Simulation summary

monoclinic Sc6BiAs2Se3 in C2/m; AM05; N(E) within ~0.4 eV of EF: 0.445 states/eV per atom
monoclinic Nb6C3N2 in C2/m; AM05; N(E) within ~0.4 eV of EF: 0.399 states/eV per atom
orthorhombic Mg2Sc2Ni in Fmmm; HSE06 hybrid DFT; N(E) within ~0.4 eV of EF: 0.433 states/eV per atom
IrPt2 in C2/m; AM05; N(E) within ~0.4 eV of EF: 1.452 states/eV per atom
monoclinic ZrWSn2S8 in C2/m; HSE06 hybrid DFT; N(E) within ~0.4 eV of EF: 0.270 states/eV per atom
cubic Y6LuScO2 in Fm-3m; HSEsol; N(E) within ~0.4 eV of EF: 0.954 states/eV per atom; maximum zone-centre vibrational frequency of the computational cell: 299.8 cm^-1; mixing enthalpy with respect to Pm-3m Y3ScO and Pm-3m Y3LuO: 2.163 meV atom⁻¹
tetragonal Pt4Pd6LiAu in I4/mmm; TM; N(E) within ~0.4 eV of EF: 1.258 states/eV per atom
Sc2BiTe in C2/m; optPBE-vdW; N(E) within ~0.4 eV of EF: 0.664 states/eV per atom
Mg3CdB8 in P6/mmm; DFT (PBEsol); N(E) within ~0.4 eV of EF: 0.214 states/eV per atom; Hill shear modulus: 102.3 GPa; E_VRH: 251.5 GPa; elastic stiffness coefficient c11: 420.1 GPa; elastic stiffness coefficient c12: 75.60 GPa; elastic stiffness coefficient c13: 40.31 GPa
1T-NiTe2 in P-3m1; rMS-RPBEl; N(E) within ~0.4 eV of EF: 0.515 states/eV per atom
monoclinic ordered Pd5Zn0.5Hg0.5 in C2/m; r2SCAN meta-GGA; N(E) within ~0.4 eV of EF: 1.121 states/eV per atom
orthorhombic V4Ni in Fmmm; r2SCAN+rVV10; N(E) within ~0.4 eV of EF: 1.233 states/eV per atom